Computed values

crystal & method & length of the Ti-P bond to the dissociating ligand before dissociation [angstrom] & Wiberg-Mayer bond order to the leaving group (total) & relaxed stretching force constant of the bond being broken [N/m] & Bader fragment charge of the leaving ligand before dissociation [e] & ΔE_elec for dissociation into unrelaxed fragments [kJ mol⁻¹] \\
\hline
gas-phase reaction TiF4(PH3) → TiF4 + PH3 & PBE0-D3(BJ) & 2.892 & 0.26 & 22 & 0.10 & 50 \\